According to LDA (VWN), Y₂ScInN₄ [Cm] has a hole mass (harmonic mean over directions) of 0.595 m_e. At the r2SCAN+D3(BJ)-ATM level, SrCaTi2O6 [I-42m] (-3.6% biaxial strain in the (001) plane) shows a hole mass (harmonic mean over directions) of 0.883 m_e, an energy relative to the unstrained cell of 32.93 meV/atom and a mean in-plane stress, positive in tension of -13.37 GPa. According to GLLB-SC, H₂S [P4₂nm] (remark: doubtful) has a hole mass (harmonic mean over directions) of 1.908 m_e. At the revPBE+D3(BJ) level, ZnGeN₂ [Pna2₁] (at the lattice parameters of ZnSiN₂) shows a hole mass (harmonic mean over directions) of 0.580 m_e. According to GLLB-SC, GeSi5C6 [P3m1] has a hole mass (harmonic mean over directions) of 0.555 m_e. According to PBEsol, Al₅B₂P₇ [Imm2] has a hole mass (harmonic mean over directions) of 0.326 m_e. At the LDA level, AlPb₂VO₆ [Amm2] shows a hole mass (harmonic mean over directions) of 0.408 m_e. At the rev-vdW-DF2 level, NiPSe₃ [R3] (under biaxial strain of +1.5% in the (0001) plane) (remark: doubtful: the gap is so narrow that the bands may be inverted) shows a hole mass (harmonic mean over directions) of 0.837 m_e.